LAK on r²SCAN geometries run on amorphous mixed oxide of indium, gallium and zinc in the atomic proportions 2:1:3, O atom (bonded to 3 In and 1 Zn at 2.10 to 2.43 Å), undefected host, quenched structure no. 7 (remark: such values missed their lab check; a learned potential made the glass; the sign means little, as η is near 1) finished: oxygen-17 quadrupolar coupling C_Q = 3.09 MHz
r²SCAN with semicore states run on amorphous In-Zn oxide (In:Zn = 2:1), O atom (bonded to 3 In and 1 Zn at 1.93 to 2.20 Å), defect-free, quenched sample 5 (remark: such values missed their lab check; a learned potential made the glass) finished: oxygen-17 quadrupolar coupling C_Q = 0.82 MHz
LAK on r²SCAN geometries run on amorphous mixed oxide of indium, gallium and zinc in the atomic proportions 1:3:6, O atom (neighbours Ga at 1.86 Å (which has 5 O), Zn at 1.87 Å (4 O), Zn at 1.91 Å (4 O); 2.98 Å from the defect) at an O vacancy (charge +2; the missing O was bonded to 1 Ga and 3 Zn; nearest metals Zn at 1.7 Å, Ga at 2.3 Å, Ga at 2.6 Å, Zn at 2.8 Å and Zn at 2.8 Å) (remark: such values missed their lab check; a learned potential made the glass; includes a lasting rearrangement of the glass) finished: oxygen-17 quadrupolar coupling C_Q = 5.04 MHz, electric-field-gradient (EFG) asymmetry η = 0.49
LAK on r²SCAN geometries run on amorphous In-Zn oxide (In:Zn = 1:5), O atom (bonded to 1 In and 3 Zn at 1.98 to 2.13 Å) (the lower in coupling of 2 such), defect-free, quenched sample 6 (remark: such values missed their lab check; a learned potential made the glass; the sign means little, as η is near 1) finished: oxygen-17 quadrupolar coupling C_Q = -0.98 MHz
r2SCAN run on amorphous mixed oxide of indium, gallium and zinc in the atomic proportions 2:1:2, O atom (bonded to 2 In and 1 Ga; 3.77 Å from the defect) at interstitial H (charge +1; as a hydroxyl; nearest metals In at 2.5 Å, In at 2.5 Å, In at 2.7 Å, Zn at 3.0 Å and In at 3.3 Å) (remark: such values missed their lab check; a learned potential made the glass) finished: oxygen-17 quadrupolar coupling C_Q = 4.64 MHz, electric-field-gradient (EFG) asymmetry η = 0.51
LAK on r²SCAN geometries run on low-density a-InGaZnO₄ (ρ = 4.75 g/cm³), O atom (bonded to 1 In and 2 Zn; 2.04 Å from the defect) at an O vacancy (charge +2; the missing O was bonded to 1 In and 3 Zn; nearest metals Zn at 2.0 Å, Zn at 2.5 Å, In at 2.5 Å, Zn at 2.9 Å and Zn at 3.2 Å) (remark: such values missed their lab check; a learned potential made the glass) finished: oxygen-17 quadrupolar coupling C_Q = 4.45 MHz
r2SCAN run on amorphous gallium zinc oxide with an atomic Ga:Zn ratio of 1:5, O atom (bonded to 3 Zn; 3.37 Å from the defect) at interstitial H (charge +1; as a hydroxyl; nearest metals Zn at 2.3 Å, Zn at 2.3 Å, Zn at 2.5 Å, Zn at 2.6 Å and Zn at 2.6 Å) (remark: such values missed their lab check; a learned potential made the glass) finished: oxygen-17 quadrupolar coupling C_Q = 4.44 MHz, electric-field-gradient (EFG) asymmetry η = 0.40
LAK on r²SCAN geometries run on amorphous mixed oxide of indium, gallium and zinc in the atomic proportions 5:1:6, O atom (bonded to 1 In and 2 Zn; to 2 In and 2 Zn without the defect; 1.74 Å from the defect) at an O vacancy holding two H (charge +2; as one H on metal and a hydroxyl; the missing O was bonded to 2 In and 1 Ga; nearest metals Ga at 1.8 Å, In at 2.3 Å, In at 2.4 Å, Zn at 3.4 Å and Zn at 3.7 Å) (remark: such values missed their lab check; a learned potential made the glass) finished: oxygen-17 quadrupolar coupling C_Q = 3.29 MHz
HSE06 on r²SCAN geometries run on amorphous indium gallium oxide with an atomic In:Ga ratio of 2:1, O atom (bonded to 2 In and 1 Ga; 2.63 Å from the defect) at an O vacancy holding one H (charge -1; as H on metal; the missing O was bonded to 4 In; nearest metals In at 2.0 Å, In at 2.2 Å, In at 2.4 Å, In at 2.6 Å and Ga at 3.4 Å) (remark: such values missed their lab check; a learned potential made the glass; it may ionize in a larger cell; metals trap two of the electrons, and in HSE06 such forms are almost never as stable as charge +1; includes a lasting rearrangement of the glass) finished: oxygen-17 quadrupolar coupling C_Q = 4.75 MHz
LAK on r²SCAN geometries run on amorphous In-Ga-Zn oxide (In:Ga:Zn = 4:1:1), O atom (bonded to 2 In and 1 Zn at 1.93 to 2.10 Å), defect-free, quenched sample 7 (remark: such values missed their lab check; a learned potential made the glass) finished: oxygen-17 quadrupolar coupling C_Q = 4.38 MHz
HSE06 on r²SCAN geometries run on amorphous In-Ga-Zn oxide (In:Ga:Zn = 2:3:1), O atom (bonded to 3 Ga; 2.76 Å from the defect) at interstitial H (charge +1; as a hydroxyl; nearest metals Ga at 2.4 Å, Ga at 2.6 Å, In at 2.7 Å, Ga at 2.8 Å and Ga at 3.0 Å) (remark: such values missed their lab check; a learned potential made the glass) finished: oxygen-17 quadrupolar coupling C_Q = 4.99 MHz
HSE06 on r²SCAN geometries run on amorphous In-Ga-Zn oxide (In:Ga:Zn = 1:4:1), O atom (bonded to 3 Ga; 3.76 Å from the defect) at an O vacancy holding two H (charge 0; as two H on metals; the missing O was bonded to 1 In, 1 Ga and 2 Zn; nearest metals Zn at 1.9 Å, Zn at 2.0 Å, In at 2.2 Å, Ga at 2.3 Å and Ga at 3.6 Å) (remark: such values missed their lab check; a learned potential made the glass; includes a lasting rearrangement of the glass) finished: oxygen-17 quadrupolar coupling C_Q = 6.15 MHz